First-principles data

| crystal | space group | system | functional | result |
|---|---|---|---|---|
| GaZnPS | R3m | under biaxial strain of -1.5% in the (0001) plane | r2SCAN | average volume per atom 20 Å^3/atom |
| Sc2O3 | R3m | uniaxial ε_[1-100] = +1%, ε⊥ = 0 | PET-OMat-S+D3(BJ) (machine-learned potential) | strain-induced change in total energy 0.980 meV/atom; σ (uniaxial, tension positive) 2.523 GPa |
| Al2SSe2 | P3m1 | at a pressure of 3 GPa | PBE+D3(BJ) | a 3.548 Å; lattice constant c 8.727 Å; calculated density 4.257 g/cm^3; mean NN distance 2.426 Å; average distance from the Al site to its 6 nearest neighbors 2.527 Å |
| Ni4GeSi3 | Amm2 | +1.5% biaxial strain in the (001) plane | r2SCAN | largest Ni–ligand distance in the first coordination shell 3.016 Å; strain perpendicular to the (001) plane -0.802 % |
| Mg2ZrSnO6 | Fm-3m | - | B3LYP | calculated band gap Eg 2.7 eV |
| ZrPbBr6 | - | nanosheet, +1.5% in-plane biaxial strain | HSE06@PBE | calculated band gap Eg 4.1 eV |
| MgSnO2 | P3m1 | on the lattice of MgZnO2 | PBEsol | density of states N(E) averaged over approximately EF ± 0.4 eV 0.147 states/eV per atom |
| AuSr2P | Cmcm | - | r2SCAN | ΔEf -1.0 eV/atom |